Calculated properties

| crystal | space group | case | functional | remark | result |
|---|---|---|---|---|---|
| zinc-blende GeSi | F-43m | W on Ge's site, ordered model, charge -2, no free-carrier scattering, 1e20 defects/cm³ | HSE06 (partly with r²SCAN force constants) + T-matrix and Boltzmann transport | the same calculation in r2SCAN missed its lab check on dopants that give free carriers; from a small supercell, whose images affect the defect strongly; the real, disordered material conducts heat much less well | mean defect scattering rate of 0.5 THz phonons 0.043 ns⁻¹; mean defect scattering rate of 1 THz phonons 0.79 ns⁻¹; mean defect scattering rate of 1.5 THz phonons 6.0 ns⁻¹; mean defect scattering rate of 2 THz phonons 63 ns⁻¹; mean defect scattering rate of 3 THz phonons 130 ns⁻¹; mean defect scattering rate of 4 THz phonons 72 ns⁻¹ |
| ligand exchange reaction [Mn(H2O)6]³⁺ + C2H3O2⁻ → [Mn(C2H3O2)(H2O)5]²⁺ + H2O in water | - | ligand, in any protonation state: acetate | PBE0-D3(BJ)/SMD//B3LYP-D4 with no outer waters | the same calculation in ωB97M-V/SMD missed its lab check; the method's mean absolute error on like measurements is 10.0 log units | log K for binding at 25 °C 20.0 |
| a-InGaZnO (In:Ga:Zn = 3:1:1) | - | O atom (bonded to 3 In; 2.39 Å from the defect) at interstitial H (charge -1; as H on metal; nearest metals Zn at 1.9 Å, In at 1.9 Å, In at 2.1 Å, In at 3.1 Å and In at 3.2 Å) | DFT (r2SCAN) | such values missed their lab check; a learned potential made the glass; usually not the lowest form at this charge; includes a lasting rearrangement of the glass | ¹⁷O NMR quadrupolar coupling parameter C_Q 5.84 MHz; quadrupole asymmetry parameter η 0.26 |
| α-Al2O3 | R-3c | C on O's site next to Hf on Al's site, charge 0, spin 1/2, about C1 symmetry, nucleus: O with 3 Al at 1.84 to 1.99 Å and 1 Hf at 2.06 Å, 4.05 Å from the atom with the most spin | r²SCAN on HSE06 geometries | in a test radical the isotropic part was over 25% off the all-electron value | Fermi contact hyperfine coupling a_iso of ¹⁷O -17.4 MHz; ¹⁷O anisotropic hfi parameter (A∥ − a)/2 -4.93 MHz |
| LiNbO3-type lithium metatantalate | - | Pt interstitial (Pt_{i}) | G0W0 from r²SCAN + r²SCAN relaxation energies | a lower state may be missing; spin-orbit coupling matters here, and is left out; less sure for a partly filled d or f shell; an unsure finite-size correction; the carriers may be the host's own; a charge may not be stable; the host's gap is unsure; the guest may have taken a host atom's site; not converged with the cell's size; not checked against measurements | ε(5+/4+) − E_v 0.48 eV |
| beta-gallia | C2/m, #12 | complex of a Fe dopant on a Ga site and the H interstitial (Fe_{Ga}–H_{i}), charge 0, spin 2, on the Ga site with 6 O at a mean 2.00 Å, about C1 symmetry, nucleus: O with 1 H at 0.99 Å, 2 Ga at 1.90 to 2.07 Å and 1 Fe at 2.30 Å, 2.3 Å from the atom with the most spin | DD-PBE0 on HSE06 geometries | - | Fermi contact hyperfine coupling a_iso of ¹⁷O -10.2 MHz; ¹⁷O anisotropic hfi parameter (A∥ − a)/2 -1.43 MHz; eQV_zz/h at the ¹⁷O nucleus 5.50 MHz; spin density integrated over the atom's Voronoi cell 0.024 electrons |
| isolated slab with 3 metal-atom layers built from bulk P21/c ZrO2 in the (-111) orientation | - | H2O adsorbed on both faces, 4 per 44 Å² on each | r²SCAN+rVV10 | not checked against measurements; some molecules are loosely bound and turn easily; sensitive to the arrangement of H | Δd_2,3/d_bulk (cation layers counted from the higher-vacuum-level face) 0.0 % |
| indium gallium oxide (amorphous, 1 In per 1 Ga) | - | O atom (bonded to 2 In and 1 Ga; 2.97 Å from the defect) at an O vacancy with one H 2.4 Å away (charge -1; as H on metal; the missing O was bonded to 1 In and 2 Ga; the metals nearest to the vacant site are Ga at 1.3 Å, In at 1.9 Å, Ga at 2.2 Å, Ga at 3.6 Å and In at 3.6 Å) | HSE06 on r²SCAN geometries | such values missed their lab check; a learned potential made the glass; metals trap two of the electrons, and in HSE06 such forms are almost never as stable as charge +1 | ¹⁷O NMR quadrupolar coupling parameter C_Q 5.91 MHz |
| Ga-doped wurtzite CdSe (P6₃mc) with 6.25% of the Cd sites replaced by Ga (1.1×10²¹ cm⁻³) | - | periodically arranged neutral impurities, cell dimensions from r2SCAN+rVV10 for the undoped crystal, no spin-orbit interaction | LAK on r²SCAN geometries | not checked against measurements | ε_F − ε_c for the undoped host with a jellium background at matched electron concentration 1.422 eV |
| restructured form of amorphous SiO2 with F | - | one impact of a neutral 5 eV Cl atom, perpendicular impact, aimed 0.56 Å laterally from a F atom lying 1.4 Å beneath the top and 0.92 Å from a Si atom 2.3 Å beneath the top, 0 K slab | r²SCAN molecular dynamics | not checked against measurements; the total energy wasn't well conserved; one trajectory, not a mean; a learned potential made the glass | KE of reflected Cl 1.17 eV; energy ratio E_1/E_0 of the scattered Cl projectile 23.4 % |
| one Pt atom on free-standing pristine monolayer 1H-WSe2, at 4% biaxial tension | - | where it lands | r²SCAN+rVV10 | this method missed its lab check | magnitude of z relative to the sheet midplane 2.68 Å |
| H2O2-induced oxidation in water of the Si–Ge linkage in a SiH2(GeH3)–GeH3 cluster representing SiGe | - | concerted oxidation with 4 additional explicit waters, etchant concentration 1 mol L⁻¹ | PBE0-D3(BJ)/SMD//B3LYP-D4 | this method missed its lab check | Gibbs free energy of association of the separated reactants into the reactant complex at 25 °C 24.1 kJ/mol; relative Gibbs energy of the TS referenced to separated reactants (Si-O forms, Ge-O forms, Si-Ge breaks, O-O breaks, 4 H transfers, 25 °C) 112.8 kJ/mol; ΔG of the product complex vs. separated reactants (25 °C) -382.3 kJ/mol |
| the gas-phase protolysis TiCpCl2F + HF → TiCpClF2 + HCl | - | - | r²SCAN-D4//ωB97X-D3(BJ) | the same calculation in ωB97M-V missed its lab check on activation energies | enthalpy of the singlet transition state relative to the separated reactants at 298 K 9.2 kJ/mol |
| Al0.75Sc0.25N in the zinc blende structure with calcium occupying 2.08% of the cation sites and oxygen 2.08% of the anion sites | - | zero pressure, one Al35Sc12CaN47O SQS | HSE06 on r²SCAN+rVV10 geometries | not checked against measurements | energy above the wurtzite phase 113.1 meV per formula unit |
| clean Y2O3(111) (bixbyite, space group Ia-3) | - | F atom (in C5HF6O2; bonded to C, and to Y of the surface) of reacted hexafluoroacetylacetone (enol) (split into C5HF6O2 (on Y) and H (on O)), coverage 0.52 × 10¹⁴ cm⁻² | HSE06 ΔSCF on r²SCAN+rVV10 geometries | its lab check passed, but had no case like this; other products may be lower | F 1s binding energy (referenced to the vacuum level of the adsorbate-free surface, calibrated to one measured line) 693.84 eV |
| bond-breaking step RhH(PF3)4* → Rh(PF3)4* + hydrogen adatom on rhodium (111) with a preadsorbed NH density of 5.7 nm⁻² | - | slab area 1.57 × 10⁻¹⁴ cm² per cell | RPBE//rev-vdW-DF2 | an adsorbed state may be short-lived; the reactant is unbound in this method, so this means little | activation energy (E_a) relative to the adsorbed reactant state 0.12 eV |
| Ga dangling bond back-bonded to three As atoms near the Al2O3/In0.5Ga0.5As(110) interface | - | 1.2 Å into the In0.5Ga0.5As from interface 1, the upper (110) face of In0.5Ga0.5As against Al2O3, total charge 0, reaction: Ga-H → bare Ga + H in a nearby bond | HISS + transition-state theory with a kT/h prefactor | one path at one site in one model; the bonds that change differ from those named; an end point may not be fully relaxed; not checked against measurements | log10(k_f/s⁻¹) with zero-point energy correction at 125 °C -8.0; log10(k_f/s⁻¹) with zero-point energy correction at 400 °C 0.7; log10 k_r (s⁻¹, ZPE-corrected, T = 125 °C) 7.6; log10 k_r (s⁻¹, ZPE-corrected, T = 400 °C) 10.0 |
| elementary step SiH3CH3* ⟶ CH3* + SiH3* on Mo3Si(110) (Si termination) precovered with 3.0 CO/nm² | - | slab area 1.35 × 10⁻¹⁴ cm² per cell | r²SCAN+rVV10//rev-vdW-DF2 | the same calculation in rev-vdW-DF2 missed its lab check on clean surfaces' barriers | activation energy (E_a) relative to the adsorbed reactant state 0.87 eV; activation energy of the reverse reaction from the separately adsorbed products 0.82 eV; transition-state level on the energy profile, with the gas-phase reactant as zero -0.64 eV; transition-state destabilization relative to the clean surface, both energies referenced to the gas (positive = less stable) 0.02 eV |
| amorphous-phase GeSe2 | - | reaction Ge-Se + H2S → Ge-SH + H-Se of one molecule with one Ge-Se bond, at one 2.39 Å bond picked as typical, with the attacked Ge bonded to 4 Se, and the leaving Se to 1 Se and 1 Ge at an angle of 102° to the bond | r²SCAN+rVV10 | barely checked against measurements; a learned potential made the glass; probably about 0.2 eV too low, to judge by coupled cluster on molecules; the highest of 3 saddles; includes a lasting rearrangement of the glass | transition-state energy relative to the gas-phase molecule and pristine glass 1.39 eV |
| isolated slab with 6 metal-atom layers built from bulk P21/c Hf0.5Zr0.5O2 in the (-111) orientation | - | Hf/Zr alternate-plane ordering, clean, 2 Dy-for-Hf substitution and 1 V_O per 44 Å² surface unit cell, dopants in the subsurface cation plane (second from the surface) | one-shot HSE06 on r²SCAN+rVV10 orbitals and geometries | not checked against measurements; includes a move of the O vacancy to the surface; the k-mesh can miss a band edge; 4f levels left out | ionisation potential of the dopant-side surface 7.16 eV; IP (far surface) 7.56 eV; E_vac − E_CBM at the surface near the dopants 1.89 eV; E_vac − E_CBM at the far surface 2.29 eV; theoretical E_gap (counting any surface states) 5.3 eV |
| a-InGaZnO (In:Ga:Zn = 2:3:1) | - | O atom (bonded to 1 In and 2 Ga at 1.84 to 2.15 Å), no defects, quench #5 | HSE06 on r²SCAN geometries | such values missed their lab check; a learned potential made the glass | ¹⁷O NMR quadrupolar coupling parameter C_Q 5.08 MHz |
| a-Si3N4 with 4.3 NH2/nm² and 4.3 NH/nm² | - | etch step (*N)2(*NH)Si(NH2) + HF(g) + NH3(g) → (*N)(*NH)SiF(NH2) + *NH + NH3(g) (HF breaking the Si-N back bond (to *N), with NH3 as the proton's relay), surface Si with pre-reaction bonds to N of 1.71, 1.71, 1.81 and 1.85 Å, of which the 1.81 Å one breaks, lateral cell area 1.16 nm² | HSE06-D3(BJ)//r²SCAN+rVV10 | its edge-sharing tetrahedra may be unusually reactive; one patch of a glass that a learned potential made; one site of one small amorphous model; the surface is metastable, as it has a lower form | theoretical electronic gap of the thin product slab (surface states included, no gas-phase products present) 4.67 eV; vacuum-referenced energy of the slab's highest occupied state after reaction and desorption of any volatile product -5.54 eV; lowest unoccupied orbital energy ε_LUMO of the slab relative to E_vac (post-step, any volatile product removed) -0.87 eV |
| product complex of the gas-phase ligand exchange Ir(CH2CHCHCH2)Cp + Al(CH3)3 → Ir(CH2CHCHCH2)(CH3) + Al(CH3)2Cp | - | 2S+1 = 1 | ωB97X-D3(BJ) | - | r_Al–C (bond formed during the reaction) 2.19 Å; Mayer bond order of the Al–C bond formed in the reaction 0.72 |
| AlGaSb2 | P-4m2, #115 | Rh dopant on a Ga site (Rh_{Ga}), chemically ordered alloy | r²SCAN+rVV10 | - | QTAIM charge of the Rh atom with the defect in the +1 charge state -0.41 e |
| the reaction SiH3N(C(CH3)(NCH(CH3)2))(CH(CH3)2)* → iPr-amd* + SiH3* on Co/Si-terminated CoSi2(110) | - | iPr-amd: N,N'-diisopropylacetamidinate | r²SCAN+rVV10//rev-vdW-DF2 | not checked against measurements; a lower, chelated state may have been missed | ΔE_r (each adsorbed species calculated separately) -1.87 eV |
| a-InGaZnO (In:Ga:Zn = 1:3:6) | - | O atom (bonded to 2 In and 1 Zn; to 3 In and 1 Zn without the defect; 3.63 Å from the defect) at interstitial H (charge -1; as a hydroxyl; nearest metals Zn at 2.5 Å, Zn at 2.6 Å, In at 2.7 Å, In at 2.8 Å and In at 3.1 Å) | LAK on r²SCAN geometries | such values missed their lab check; a learned potential made the glass; metals trap two of the electrons, and in HSE06 such forms are almost never as stable as charge +1 | ¹⁷O NMR quadrupolar coupling parameter C_Q -3.65 MHz |
| gallium zinc oxide (amorphous, 5 Ga per 1 Zn) | - | O atom (bonded to 2 Ga and 1 Zn; 2.61 Å from the defect) at an O vacancy holding one H (charge +1; as H on metal; the missing O was bonded to 2 Ga and 1 Zn; nearest metals Ga at 1.8 Å, Ga at 2.2 Å, Zn at 2.4 Å, Ga at 2.9 Å and Ga at 3.1 Å) | DFT (r2SCAN) | not checked against measurements; a learned potential made the glass; without the cell's charged background, about 0.2 eV higher per unit of positive charge; with the core hole its sign may differ | initial-state chemical shift of the O 1s binding energy from its mean in the defect-free film 0.13 eV; initial-state ΔBE(O 1s) vs. the same atom without the defect 0.12 eV |
| tetragonal strontium titanium oxide | - | complex of a Sc dopant on a Ti site and a Sc dopant on a Ti site (Sc_{Ti}–Sc_{Ti}), charge 0, atom: Sc with 6 O at 2.02 to 2.09 Å, part of the defect | HSE06 ΔSCF on r²SCAN geometries | such values missed their lab check, which had only other elements | ΔE_B(Sc 2p) relative to Sc_Ti (q = -1) 0.00 eV |
| elementary step AlH(CH3)2* ⟶ AlH(CH3)* + CH3* on RuAl(100) (Al termination) precovered with 11.2 CO/nm² | - | slab area 1.07 × 10⁻¹⁴ cm² per cell | optB88-vdW//rev-vdW-DF2 | the same calculation in rev-vdW-DF2 missed its lab check on clean surfaces' barriers; an adsorbed state may be short-lived; the layer rearranges into a higher form than its reference, and a lower one may exist; the barrier may be too low, as DFT didn't follow the whole path | activation energy (E_a) relative to the adsorbed reactant state 2.11 eV |
| Sn at the coincidence interface of Mo(110) with bcc Ta(110) | - | substituting on the most open Mo site, one solute atom per 0.63 nm², matched at 9:8 surface cells, rotated by 19.5°, Ta strained by 1.1% and 1.1% | DFT (r2SCAN) | not checked against measurements; an idealized interface, with no sites tried inside the Ta; an atom of the conductor has entered the other material | energy change on moving the solute from a substitutional site in bulk Mo to the segregation site 0.00 eV |
| *Ni(CH3)Cl → *NiCl + *CH3 on the Al-terminated (100) facet of NiAl | - | - | harmonic transition-state theory on r²SCAN+rVV10//rev-vdW-DF2 | the same calculation in rev-vdW-DF2 missed its lab check on barriers; the saddle has no imaginary mode on a rigid slab | log10 k_fwd (s⁻¹) at 200 °C 7.5; log10 k_fwd (s⁻¹) at 300 °C 8.5; log10 k_fwd (s⁻¹) at 400 °C 9.2; log10 of the reverse reaction rate per site in s⁻¹ at unit coverages and 300 °C 7.3 |
| TiSi (titanium monosilicide) | Pnma, #62 | W dopant on a Si site (W_{Si}) | DFT (r2SCAN) | - | partial charge on tungsten from Bader analysis -1.00 e; atomic magnetic moment of tungsten 0 μ_B; Ω_rel 8.0 Å3; shortest tungsten-titanium distance 2.52 Å; shortest tungsten-silicon distance 2.53 Å |